Calculated properties

According to DFT-r2SCAN, RbRhS2 (space group R-3m) (on the lattice of KRhS2) has a mean nearest-neighbor separation of 2.580 Å and a mean distance d_avg of the 6 nearest atoms from the Rb site of 3.122 Å.
According to r2SCAN+rVV10, ScSnSbTe4 (space group R3m) (+2% uniaxial strain along [0001], other dimensions held) has a mean nearest-neighbor separation of 2.986 Å, a minimum distance from Sc to its nearest neighbors of 2.884 Å and a maximum distance from Sc to its first-shell neighbors of 3.054 Å.
According to DFT-r2SCAN, LaYCuZn (space group F-43m) (on the lattice of LaYAgZn) has a mean nearest-neighbor separation of 3.208 Å and a mean distance d_avg of the 8 nearest atoms from the Cu site of 3.208 Å.
According to rVV10, PbS (space group R-3m) (on the lattice of HgS) has a mean nearest-neighbor separation of 2.938 Å and a mean distance d_avg of the 2 nearest atoms from the Pb site of 2.938 Å.
According to r2SCAN+D3(BJ), mercury oxide (space group P3221) (+3% biaxial strain in the (11-20) plane) (remark: doubtful) has a mean nearest-neighbor separation of 2.030 Å, a minimum distance from Hg to its nearest neighbors of 2.030 Å and a maximum distance from Hg to its first-shell neighbors of 2.033 Å.
According to DFT-r2SCAN, MnFeInGa (space group Pmmm) (-3% biaxial strain in the (010) plane, other dimensions held) has a mean nearest-neighbor separation of 2.697 Å, a minimum distance from In to its nearest neighbors of 2.697 Å and a maximum distance from In to its first-shell neighbors of 2.780 Å.
At the DFT-r2SCAN level, gray antimony (Sb) (+1% biaxial strain in the (11-20) plane, other dimensions held) shows a mean nearest-neighbor separation of 2.927 Å, a minimum distance from Sb to its nearest neighbors of 2.927 Å and a maximum distance from Sb to its first-shell neighbors of 2.934 Å.
At the DFT-r2SCAN level, ZnGa2GeN4 (space group Pm) (on the lattice of ZnAl2GeN4) shows a mean nearest-neighbor separation of 1.867 Å and a mean distance d_avg of the 4 nearest atoms from the Ga site of 1.921 Å.
According to DFT-HSE06, BaB2SiTe6 (space group P1) (on the lattice of BaB2SiSe6) has a mean nearest-neighbor separation of 2.333 Å and a mean distance d_avg of the 2 nearest atoms from the Te site of 2.274 Å.
According to DFT-HSE06, Ba2LaTaO6 (space group R-3) (+2.4% uniaxial strain along [1-100], other dimensions held) has a mean nearest-neighbor separation of 2.197 Å, a minimum distance from Ba to its nearest neighbors of 2.756 Å and a maximum distance from Ba to its first-shell neighbors of 2.792 Å.
At the DFT-r2SCAN level, CdPbPAs (space group R3m) (on the lattice of CdSnPAs) shows a mean nearest-neighbor separation of 2.567 Å and a mean distance d_avg of the 4 nearest atoms from the Pb site of 2.684 Å.
At the DFT-HSE06 level, BaNiO2 (space group Cmcm) (+1.2% shear strain between [001] and [010]) shows a mean nearest-neighbor separation of 2.075 Å, a minimum distance from Ni to its nearest neighbors of 1.874 Å and a maximum distance from Ni to its first-shell neighbors of 1.874 Å.
According to DFT-r2SCAN, LaBiAl2O6 (space group R3) (+3% biaxial strain in the (0001) plane, other dimensions held) has a mean nearest-neighbor separation of 2.031 Å, a minimum distance from Al to its nearest neighbors of 1.904 Å and a maximum distance from Al to its first-shell neighbors of 2.005 Å.
According to DFT-r2SCAN, YRh2NiB (space group P4/mmm) (+2% uniaxial strain along [100], other dimensions held) has a mean nearest-neighbor separation of 2.216 Å, a minimum distance from Y to its nearest neighbors of 2.883 Å and a maximum distance from Y to its first-shell neighbors of 2.985 Å.
At the DFT-r2SCAN level, ordered Cd0.25Hg0.75Te (space group I-42m) (+6.75% shear strain between [001] and [110]) shows a mean nearest-neighbor separation of 2.832 Å, a minimum distance from Cd to its nearest neighbors of 2.824 Å and a maximum distance from Cd to its first-shell neighbors of 2.862 Å.
According to DFT-PBEsol, Al5N3As2 (space group R3m) (on the lattice of Ga5N3As2) has a mean nearest-neighbor separation of 2.054 Å and an avg. 1NN shell distance (Al site) of 2.119 Å.
At the DFT-r2SCAN level, Hf2TiN2 (space group R-3m) (+2.25% shear strain between [0001] and [1-100]) shows a mean nearest-neighbor separation of 2.190 Å, a minimum distance from Ti to its nearest neighbors of 2.168 Å and a maximum distance from Ti to its first-shell neighbors of 2.195 Å.
According to DFT-r2SCAN, PdCu2 (space group C2/m) (+2.4% uniaxial strain along [100], other dimensions held) has a mean nearest-neighbor separation of 2.574 Å, a minimum distance from Cu to its nearest neighbors of 2.560 Å and a maximum distance from Cu to its first-shell neighbors of 2.697 Å.
According to DFT-r2SCAN, Mg3Zn3SnO8 (space group C2/m) (on the lattice of Mg3Zn3GeO8) has a mean nearest-neighbor separation of 2.071 Å and a mean distance d_avg of the 6 nearest atoms from the Sn site of 2.033 Å.
At the DFT-r2SCAN level, Y4Sc (space group I4/m) (on the lattice of La4Sc) shows a mean nearest-neighbor separation of 3.602 Å and a mean distance d_avg of the 12 nearest atoms from the Y site of 3.646 Å.
At the DFT-r2SCAN level, ordered Ba0.5Ca0.5Se (space group P63/mmc) (on the lattice of BaCaS2) shows a mean nearest-neighbor separation of 2.965 Å and a mean distance d_avg of the 6 nearest atoms from the Se site of 3.027 Å.
At the DFT-r2SCAN level, SrHgO2 (space group P63/mmc) (on the lattice of CaHgO2) shows a mean nearest-neighbor separation of 2.037 Å and a mean distance d_avg of the 6 nearest atoms from the Sr site of 2.386 Å.
According to DFT-r2SCAN, ordered GaP0.25As0.5Sb0.25 (space group Pmm2) (on the lattice of Al4PAs2Sb) has a mean nearest-neighbor separation of 2.443 Å and a mean distance d_avg of the 4 nearest atoms from the Ga site of 2.492 Å.
At the DFT-r2SCAN level, gold diantimonide (space group Pnnm) (on the lattice of PdSb2) shows a mean nearest-neighbor separation of 2.681 Å and a mean distance d_avg of the 6 nearest atoms from the Au site of 2.697 Å.
At the DFT-r2SCAN level, CrTiAs2 (space group P-3m1) (on the lattice of CrHfAs2) shows a mean nearest-neighbor separation of 2.632 Å and a mean distance d_avg of the 8 nearest atoms from the Ti site of 2.779 Å.
According to DFT-r2SCAN, VPt2Al (space group Fm-3m) (on the lattice of VNi2Al) has a mean nearest-neighbor separation of 2.489 Å and a mean distance d_avg of the 8 nearest atoms from the Pt site of 2.489 Å.
According to DFT-r2SCAN, HfMo2VC4 (space group I4/mmm) (on the lattice of HfNb2VC4) has a mean nearest-neighbor separation of 2.197 Å and a mean distance d_avg of the 6 nearest atoms from the Mo site of 2.227 Å.
At the r2SCAN+rVV10 level, germanium(II) telluride (space group Cmc21) (on the lattice of SiTe) shows a mean nearest-neighbor separation of 2.525 Å and a mean distance d_avg of the 4 nearest atoms from the Ge site of 2.525 Å.
At the DFT-HSE06 level, ordered Hg0.25Mg0.75Se0.75Te0.25 (space group P3m1) (+2.4% biaxial strain in the (11-20) plane, other dimensions held) shows a mean nearest-neighbor separation of 2.667 Å, a minimum distance from Hg to its nearest neighbors of 2.712 Å and a maximum distance from Hg to its first-shell neighbors of 2.801 Å.
According to DFT-HSE06, ordered In0.2Ga0.8P0.4As0.6 (space group R3m) (+2.4% biaxial strain in the (0001) plane, other dimensions held) has a mean nearest-neighbor separation of 2.449 Å, a minimum distance from As to its nearest neighbors of 2.478 Å and a maximum distance from As to its first-shell neighbors of 2.660 Å.
At the DFT-r2SCAN level, ordered In0.5Ga0.25Al0.25N (space group P-42m) (-3% biaxial strain in the (001) plane, other dimensions held) shows a mean nearest-neighbor separation of 1.940 Å, a minimum distance from Al to its nearest neighbors of 1.873 Å and a maximum distance from Al to its first-shell neighbors of 1.873 Å.
At the DFT-r2SCAN level, LaPtGe2Al (space group I4mm) (on the lattice of LaPtGe2Si) shows a mean nearest-neighbor separation of 2.618 Å and a mean distance d_avg of the 5 nearest atoms from the Al site of 2.575 Å.